compound & space group & system & method & result \\
\hline
zinc-blende CdS & F-43m, No. 216 & +0.5% biaxial strain in the (110) plane & PET-OMat-S (machine-learned potential) & strain energy 0.358 meV/atom; direction-averaged in-plane stress σip (positive for tension) 0.435 GPa \\
scheelite LuVO4 & - & -1% biaxial strain in the (110) plane & r²SCAN & strain energy 1.721 meV/atom; direction-averaged in-plane stress σip (positive for tension) -2.417 GPa \\
Li7TaO6 & R3, No. 146 & -1.2% biaxial strain in the (0001) plane & PET-OMat-S+D3(BJ) (machine-learned potential) & strain energy 1.622 meV/atom; direction-averaged in-plane stress σip (positive for tension) -2.417 GPa \\
hexagonal ZnS & - & +0.75% uniaxial strain along [1-100] & PBEsol & strain energy 0.260 meV/atom; uniaxial normal stress (compression negative) 0.702 GPa \\